Calculated properties

crystal, system, functional, remark, ¹⁷O QCC (C_Q) [MHz], quadrupolar asymmetry
a-InGaZnO4 at a low density of 4.75 g/cm³, "O atom (of a hydroxyl; neighbours Ga at 1.93 Å (which has 4 O), In at 2.13 Å (5 O); H at 1.000 Å; 1.0 Å from the defect) at interstitial H (charge -1; as a hydroxyl; nearest metals Ga at 2.4 Å, In at 2.5 Å, Zn at 2.7 Å, In at 2.9 Å and In at 3.0 Å)", DFT (r2SCAN), "such values missed their lab check; a learned potential made the glass; metals trap two of the electrons, and in HSE06 such forms are almost never as stable as charge +1", -4.14, 0.63